First-principles data

Li2ZnGeSe4 (Pc), Br substituting for Se (site 3 of 4), 1 in 16
functional: DFT-PBEsol
substitution energy E$_{sub}$: 0.14 eV

ordered Cd$_{0.8}$Hg$_{0.2}$O (C2/m)
functional: MACE-MPA-0 (machine-learned potential)
Hill-averaged shear modulus G$_{H}$: 27.33 GPa
isotropic Young's modulus in the Voigt–Reuss–Hill (VRH) scheme: 76.23 GPa
Poisson's ratio (Voigt–Reuss–Hill average): 0.395
polycrystalline P-wave velocity: 4.248 km s⁻¹
transverse acoustic velocity v$_{T}$ in polycrystalline form: 1.772 km s⁻¹
Debye temperature (elastic): 248.0 K

HfS$_{2}$ (I4$_{1}$/amd), As-for-S substitution, site fraction 1/16
functional: DFT-PBEsol
lattice parameter a: 7.181 angstrom
length of lattice vector c: 10.28 angstrom
average distance from the impurity site to the 3 nearest atoms: 2.682 angstrom
per-atom volume change ΔV/V$_{0}$: -0.473 %

FeN$_{2}$ (Pnnm)
functional: r²SCAN+rVV10
average volume per atom: 7.5 Å³ per atom

Ba$_{3}$Mg$_{4}$La (P4/mmm), (110) slab, 11.7 Å thick film
functional: DFT-r2SCAN
electronic density of states near the Fermi level (within about 0.2 eV): 1.102 states/eV per atom

Mn$_{2}$FeAl$_{3}$ (P4/mmm)
functional: DFT-PBEsol
electronic density of states near the Fermi level (within about 0.2 eV): 0.719 states/eV per atom
DOS spin polarization near E$_{F}$: -46.17 %
Hill-averaged shear modulus G$_{H}$: 96.98 GPa
isotropic Young's modulus in the Voigt–Reuss–Hill (VRH) scheme: 243.4 GPa
stiffness matrix element C11: 278.3 GPa
stiffness matrix element C12: 93.60 GPa

Cd$_{3}$AsI$_{3}$ (Pm), Ge-for-As substitution, site fraction 1/4
functional: r²SCAN+rVV10
total magnetic moment per cell: 1 μB
maximum local spin moment: 0.220 μB

TiV$_{5}$Pd$_{2}$ (P$\bar{4}$m2), Mo-for-Ti substitution, site fraction 1/4
functional: r²SCAN-L
electronic density of states near the Fermi level (within about 0.4 eV): 1.266 states/eV per atom

InAl4As3Sb2 (Cm), (010) surface, 8.4 Å film
functional: SCAN
remark: doubtful: it includes the strain energy of another functional's geometry
γ$_{surf}$: 0.67 J/m²

TiZnIn$_{2}$ (P4/mmm), Mn-for-Ti substitution, doped with 12.5% manganese
functional: r²SCAN+rVV10
electronic density of states near the Fermi level (within about 0.4 eV): 0.370 states/eV per atom
DOS spin polarization near E$_{F}$: 6.41 %
maximum local spin moment: 3.928 μB

AuCuSi (F$\bar{4}$3m), Pt-for-Cu substitution, site fraction 1/8
functional: r²SCAN+rVV10
electronic density of states near the Fermi level (within about 0.4 eV): 0.355 states/eV per atom

NdRh2Ge2 (I4/mmm), (100) surface, 6.2 Å film
functional: DFT-PBEsol
remark: doubtful
electronic density of states near the Fermi level (within about 0.2 eV): 1.851 states/eV per atom
DOS spin polarization near E$_{F}$: 77.15 %

La$_{4}$InGa$_{2}$ (R$\bar{3}$m), (10$\bar{1}$1) slab, 13.4 Å thick film
functional: DFT-r2SCAN
electronic density of states near the Fermi level (within about 0.2 eV): 0.779 states/eV per atom

Zr4Nb2C3N3 (C2/m), neutral C-on-N antisite (site 1 of 2), 36-atom cell, from the pure elements
functional: r²SCAN+rVV10
remark: doubtful: it includes the strain energy of another functional's geometry
defect formation energy: 1.91 eV

ordered Sn$_{0.25}$Ge$_{0.75}$O$_{2}$ (Pmmm), N-for-O substitution (site 3 of 4), site fraction 1/32
functional: DFT-HSE06
calculated maximum bandgap in the neighbourhood of the Fermi energy: 2.843 eV
calculated HOMO-LUMO gap: 2.843 eV
total magnetic moment per cell: 1 μB
maximum local spin moment: 0.702 μB

Ba$_{2}$TlPCl$_{2}$ (P$\bar{6}$m2), (11$\bar{2}$0) slab, 6.7 Å thick film
functional: DFT-r2SCAN
ionization energy: 2.70 eV

ordered CaAl$_{3.5}$Ga$_{0.5}$ (C222)
functional: DFT-HSE06
calculated electronic band gap: 0.00 eV

BaHf2O5 (C2/m), S substituting for O (site 5 of 8), 1 in 30
functional: DFT-r2SCAN
remark: doubtful
substitution energy E$_{sub}$: 3.09 eV

K$_{2}$TlAsCl$_{6}$ (R3), neutral Tl self-interstitial, simulation box of 30 atoms
functional: DFT (LDA)
total magnetic moment per cell: 1 μB
maximum local spin moment: 0.283 μB

K$_{2}$NbCl$_{2}$Br$_{4}$ (C2/m), (001) slab, 5.9 Å thick film
functional: DFT (LDA)
remark: doubtful
workfunction: 4.50 eV

Zr$_{3}$Sc$_{5}$Pb$_{8}$ (Cm)
functional: DFT-HSE06
electronic density of states near the Fermi level (within about 0.4 eV): 0.442 states/eV per atom

Cu6Zn5Al (Cmmm), (010) surface, 18.9 Å film
functional: DFT-r2SCAN
avg. NN distance r$_{NN}$: 2.518 angstrom
distance between the top and bottom atomic planes of the slab: 16.66 angstrom
closest atom–atom distance: 2.481 angstrom

Mg$_{3}$RuZn$_{8}$ (P3m1), neutral Mg vacancy (next to 4 Mg and 12 Zn), 36-atom cell, μ$_{i}$ = μ$_{i}$(pure element)
functional: vdW-DF-cx
remark: doubtful: it includes the strain energy of another functional's geometry
defect formation energy: 2.06 eV

H$_{2}$CdO$_{2}$ (Cm), Ag-for-Cd substitution, site fraction 1/6
functional: PBEsol+D3
remark: doubtful: it includes the strain energy of another functional's geometry
substitution energy E$_{sub}$: 2.65 eV